Simulation summary

Calculations on the cubic LiBr(100)/cubic SrSe(100) interface with r2SCAN+rVV10 yield a W_sep of 0.303 J/m², a minimum atom–atom distance between film and substrate of 2.57 Å and an interface dipole of 0.207 eV.

Calculations on the tetragonal CaHCl(001)/rhombohedral NaLuS2(10-14) interface with r2SCAN+rVV10 yield a W_sep of 0.722 J/m², a minimum atom–atom distance between film and substrate of 2.66 Å and an interface dipole of 0.151 eV.

With r2SCAN+rVV10, we obtain for the cubic GaP(100)/Ruddlesden-Popper Ca3Ti2O7(100) interface a W_sep of 1.27 J/m², a minimum atom–atom distance between film and substrate of 1.90 Å and an interface dipole of 2.68 eV.

Calculations on the hcp Er(0001)/delafossite PtCoO2(01-12) interface with r2SCAN+rVV10 yield a W_sep of 4.62 J/m², a minimum atom–atom distance between film and substrate of 2.04 Å and a ΔΦ (film relative to the substrate) of -1.55 eV.

With r2SCAN+rVV10, we obtain for the tetragonal HgI2(001)/cuprite Cu2O(111) interface a W_sep of 0.574 J/m², a minimum atom–atom distance between film and substrate of 2.25 Å and an interface dipole of -0.334 eV.

Calculations on the hexagonal BaNiO3(10-10)/α-BiTaO4(010) interface with r2SCAN+rVV10 yield a W_sep of 1.38 J/m², a minimum atom–atom distance between film and substrate of 2.53 Å and an interface dipole of -0.996 eV.

With r2SCAN+rVV10, we obtain for a Ba(110) coating on Ta2C(01−11) (anti-CdI2 structure) a W_sep of 1.67 J/m², an adhesion work (no more than twice the surface energy of the metal) of 0.798 J/m², an equilibrium contact angle of 0 degrees and an interface distance d_int of 2.79 Å.

With r2SCAN+rVV10, we obtain for the cubic SnTe(111)/rhombohedral InGaZnO4(11-20) interface a W_sep of 0.669 J/m², a minimum atom–atom distance between film and substrate of 2.12 Å and an interface dipole of -0.0460 eV.

Calculations on the hexagonal Cr2AlC(0001)/tetragonal BaO2(001) interface with r2SCAN+rVV10 (remark: this method failed a lab check: work of separation) yield a W_sep of 4.63 J/m².

With r2SCAN+rVV10, we obtain for the tetragonal Ta2Ni(110)/rhombohedral ZnSnF6(01-12) interface (remark: this method failed a lab check: work of separation) a W_sep of 2.84 J/m².

With r2SCAN+rVV10, we obtain for the rock-salt ErAs(100)/hexagonal InGaO3(0001) interface, coincidence cell 2 (remark: this method failed a lab check: work of separation) a W_sep of 1.26 J/m².

With r2SCAN+rVV10, we obtain for R-3m NaTlO2(10-14) on R3m BaTiO3(11-20), fit 2 a W_sep of 0.851 J/m², a minimum atom–atom distance between film and substrate of 1.89 Å and an interface dipole of -1.45 eV.

With r2SCAN+rVV10, we obtain for the body-centered tetragonal In(001)/half-Heusler YPtSb(100) interface (remark: this method failed a lab check: work of separation) a W_sep of 1.49 J/m².

With r2SCAN+rVV10, we obtain for the hexagonal MoSe2(0001)/tetragonal SrTiN2(001) interface a W_sep of 0.517 J/m², a minimum atom–atom distance between film and substrate of 3.36 Å and an interface dipole of 1.48 eV.

With r2SCAN+rVV10, we obtain for Fm-3m Au(111) on Pna21 LiB3O5(100) (remark: this method failed a lab check: work of separation) a W_sep of 0.365 J/m².

Calculations on the α-Pt2Si(101)/rutile IrO2(101) interface with r2SCAN+rVV10 yield a W_sep of 1.87 J/m², a minimum atom–atom distance between film and substrate of 1.67 Å and a ΔΦ (film relative to the substrate) of -0.352 eV.